DFT results

Within DFT (PBEsol), (W, N) co-doped rutile TiO2 with 1 W replacing Ti and 2 N replacing O in 8 formula units (T = 0 K, single domain, strain fixed at the zero-stress geometry, most favorable configuration found, SG Cm, ideal rutile cell axes, a ≤ b) (remark: the same calculation in r2SCAN+rVV10 missed its lab check; the cell is polar, so this may be a frozen ferroelectric's response; undoped rutile TiO2 comes out much too soft) is found to have an average static permittivity ⟨εs⟩ of 215, a static εr (E ∥ a) of 210, a static dielectric tensor component εbb of 210 and a static k value in the c direction of 226.
monoclinic (P21/c) HfO2 with Al on 6.25% of the cation sites, Y on 6.25% of the cation sites and compensating vacancies on 3.12% of the O sites (stress-free, one quasi-random Hf28Al2Y2O62 cell) was studied in r2SCAN meta-GGA, where its direction-averaged clamped-strain static permittivity equals 17.2, its lowest eigenvalue of the clamped static dielectric tensor equals 15.1, its intermediate principal component of the static permittivity tensor (clamped) equals 17.8 and its ε_max^S (static, largest principal value) equals 18.8.
Within DFT-LDA, polar orthorhombic (Pca21) ZrO2 with Sr on 3.12% of the cation sites and compensating vacancies on 1.56% of the O sites ((001) layer biaxially strained by -3%, one Zr31SrO63 quasirandom cell, no configurational averaging) (remark: not checked against measurements) is found to have a direction-averaged clamped-strain static permittivity of 23.4, an εzz^S (static, z along the film normal) of 27.3, a direction-averaged optical permittivity of 5.46, a static dielectric constant for E ∥ a (long axis), clamped cell of 19.5, an ε22^S (static) of 23.3 and an εc at fixed strain (static, polar axis) of 27.3.
Within r2SCAN+rVV10, polar orthorhombic (Pca21) ZrO2 with La on 3.12% of the cation sites, Y on 3.12% of the cation sites and compensating vacancies on 1.56% of the O sites (stress-free, one quasi-random Zr30LaYO63 cell) is found to have a direction-averaged clamped-strain static permittivity of 25.5, a static dielectric constant for E ∥ a (long axis), clamped cell of 21.9, an ε22^S (static) of 26.4 and an εc at fixed strain (static, polar axis) of 28.1.
ZrO2:Be (3.12 cat%) in the monoclinic P21/c phase with compensating V_O on 1.56% of sites (cell and ions relaxed to zero stress, single Zr31BeO63 SQS cell) was studied in r2SCAN meta-GGA, where its direction-averaged clamped-strain static permittivity equals 19.7, its lowest eigenvalue of the clamped static dielectric tensor equals 16.4, its intermediate principal component of the static permittivity tensor (clamped) equals 20.9 and its ε_max^S (static, largest principal value) equals 21.9.
Within r2SCAN meta-GGA, ZrO2:K (6.25 cat%) in the monoclinic P21/c phase with compensating V_O on 4.69% of sites (cell and ions relaxed to zero stress, single Zr30K2O61 SQS cell) is found to have a direction-averaged clamped-strain static permittivity of 19.8, a lowest eigenvalue of the clamped static dielectric tensor of 16.5, an intermediate principal component of the static permittivity tensor (clamped) of 21.2 and an ε_max^S (static, largest principal value) of 21.6.
Within DFT (PBEsol), antimony-doped tetragonal HfO2 (space group P42/nmc) with Sb on 18.8% of its cation sites and compensating vacancies on 4.69% of its O sites (cell and ions relaxed to zero stress, single Hf26Sb6O61 SQS cell) (remark: the same calculation in r2SCAN+rVV10 missed its lab check; the tetragonal cell is distorted, and is tetragonal only on average) is found to have a direction-averaged clamped-strain static permittivity of 30.5, a lowest eigenvalue of the clamped static dielectric tensor of 24.7, an intermediate principal component of the static permittivity tensor (clamped) of 32.4 and an ε_max^S (static, largest principal value) of 34.4.
Within DFT (PBEsol), Al:HfO2, monoclinic P21/c, with Al on 6.25% of cation sites, compensating V_O on 1.56% and uncompensated V_O on 3.12% of O sites (cell and ions relaxed to zero stress, single Hf30Al2O61 SQS cell) (remark: not checked against measurements) is found to have a direction-averaged clamped-strain static permittivity of 18.0, a direction-averaged optical permittivity of 5.23, a lowest eigenvalue of the clamped static dielectric tensor of 15.0, an intermediate principal component of the static permittivity tensor (clamped) of 18.5 and an ε_max^S (static, largest principal value) of 20.5.
Within DFT-LDA, (La, Al) co-substituted perovskite CaTiO3 (4 La on Ca sites and 4 Al on Ti sites per 8 formula units) (single-domain crystal at 0 K modeled by one zero-stress SQS, strain held fixed, space group P1, pseudocubic lattice constants a ≤ b ≤ c) (remark: the same calculation in r2SCAN+rVV10 missed its lab check; the perovskite cell's tilts and polarity may come from its cation order; r2SCAN+rVV10 overestimates undoped CaTiO3's permittivity) is found to have an average static permittivity ⟨εs⟩ of 41.4, a static εr (E ∥ a) of 42.2, a static dielectric tensor component εbb of 37.8 and a static k value in the c direction of 44.1.
polar orthorhombic (Pca21) ZrO2 ((101) film at -3% biaxial strain) was studied in r2SCAN meta-GGA (remark: not checked against measurements), where its direction-averaged clamped-strain static permittivity equals 24.5, its εzz^S (static, z along the film normal) equals 26.6, its direction-averaged optical permittivity equals 5.05, its static dielectric constant for E ∥ a (long axis), clamped cell equals 21.2, its ε22^S (static) equals 23.9 and its εc at fixed strain (static, polar axis) equals 28.4.
Within DFT-LDA, polar orthorhombic (Pca21) Hf0.5Zr0.5O2 with Be on 6.25% of the cation sites and compensating vacancies on 3.12% of the O sites (cell and ions relaxed to zero stress, single Hf15Zr15Be2O62 SQS cell) is found to have a direction-averaged clamped-strain static permittivity of 23.4, a static dielectric constant for E ∥ a (long axis), clamped cell of 19.6, an ε22^S (static) of 24.0 and an εc at fixed strain (static, polar axis) of 26.5.
Within r2SCAN+rVV10, monoclinic (P21/c) HfO2 with Ce on 12.5% of the cation sites (clamped to the polar phase's (111) plane at +2% biaxial strain, in its own lowest orientation, one quasi-random Hf28Ce4O64 cell) (remark: not checked against measurements) is found to have a direction-averaged clamped-strain static permittivity of 20.7, a static κ normal to the film at fixed strain, with the long axis about 55° and the 2-fold axis about 55° off the film normal and the normal in the obtuse angle of 21.7, a direction-averaged optical permittivity of 5.01, a lowest eigenvalue of the clamped static dielectric tensor of 18.2, an intermediate principal component of the static permittivity tensor (clamped) of 21.3 and an ε_max^S (static, largest principal value) of 22.6.